Si(100) 2×1 with both atoms of every dimer bearing one Cl, etch step (*Ge)2(*GeCl)SiCl + Cl2(g) → (*Ge)2SiCl2 + *GeCl2 (Cl2 breaking the Si-Ge dimer bond; Ge in place of three of the site's Si neighbours), 1.18 nm² surface cell / HSE06-D3(BJ)//r²SCAN+rVV10 (remark: not checked against measurements) / adsorption energy E_ads prior to reaction, with negative values for exothermic adsorption: -0.19 eV / reaction energy from the separated reactants to the product: -1.30 eV / E_rxn at the lowest-energy site found, separated reactants → product: -1.34 eV
bare RuAl(110), C atom (in C14H17Ru; bonded to 3 H and C; one of 2 alike) of reacted Ru(EtCp)2 (split into C14H17Ru (on Al and Ru) and H (on Ru)), coverage 1.00 per nm² / r²SCAN+rVV10 (remark: other products may be lower) / carbon–hydrogen bond length: 1.09 Å / bond length d(C-C): 1.53 Å / height h above the top non-H atom of the adsorbate-free slab: 4.0 Å
gas-phase reaction SeH → Se + H / a collision-limit estimate on r²SCAN-D4//PBE0-D3(BJ) (remark: not checked against measurements) / log10 of an upper bound on the high-pressure rate constant in s⁻¹ at 200 °C: -19.9 / log10 of an upper bound on the high-pressure rate constant in s⁻¹ at 300 °C: -13.8 / log10 of an upper bound on the high-pressure rate constant in s⁻¹ at 400 °C: -9.4
H_i defect in amorphous In-Ga-Zn oxide, cation ratio In:Ga:Zn = 1:2:1, independent structural model 4 with 171 atoms / HSE06 + transition-state theory with r²SCAN prefactors (remark: a learned potential made the glass; the activation energy is too high, to judge by measurements) / defect diffusivity at 100 °C in charge state +1, as log10(D in cm²/s): -20.3 / defect diffusivity at 200 °C in charge state +1, as log10(D in cm²/s): -16.3 / defect diffusivity at 300 °C in charge state +1, as log10(D in cm²/s): -13.8 / defect diffusivity at 400 °C in charge state +1, as log10(D in cm²/s): -12.0
a-Al₂O₃ with a surface OH coverage of 7.2 per nm², reaction O-H* + MoCl5 → O-MoCl4* + HCl at a full inhibitor layer of pyrrole (bound by pyrrole + OH* → C4H4N* + H2O; 2.7 per nm²), less one molecule per cell,, 1.11 nm² supercell / optB88-vdW//r²SCAN+rVV10 (remark: not checked against measurements; an unconfirmed saddle; one patch of a glass that a learned potential made; the slab has a lower form) / ΔE‡ relative to the separated reactants: -0.89 eV / surface reaction barrier starting from the adsorbed state: 0.88 eV / change in transition-state energy on inhibition, inhibited minus uninhibited, most favourable site on each surface: 0.34 eV
bare Ru(0001) versus amorphous SiO2 with 4.1 OH per nm², initial uptake of bis(diethylamino)silane with no inhibitor, precursor at 10 Pa / transition-state theory on rev-vdW-DF2//r²SCAN+rVV10 (no better than guessing on published processes) (remark: this method missed its lab check on sticking probabilities; first steps on ideal surfaces, not a film's selectivity; one patch of a glass that a learned potential made; the reference surface relaxed to a lower form; the slab has a lower form; this approach missed its lab check on selectivity; uptake on Ru(0001) may be too high) / log10 of the uptake rate ratio of Ru(0001) to SiO₂ at 150 °C: 0.4 / log10 of the uptake rate ratio of Ru(0001) to SiO₂ at 250 °C: 1.7 / log10 of the uptake rate ratio of Ru(0001) to SiO₂ at 350 °C: 2.7
gaseous CuCp(NMe3), name: (cyclopentadienyl)(trimethylamine)copper / ωB97M-V//ωB97X-D3(BJ) (remark: not checked against measurements; the ion is at best metastable) / vertical photodetachment energy of the anion (loosely associated fragments): 1.30 eV
uncovered (0001) face of ruthenium, intact adsorbed ZrCl4, adsorbate coverage of 0.99 per nm² / r²SCAN on r²SCAN+rVV10 geometries / work function Φ of the adsorbate/substrate system: 4.62 eV